MgSr2TeO6 (Fm-3m), on the lattice of MgBa2TeO6 | DFT-HSE06 | theoretical E_g^dir 3.800 eV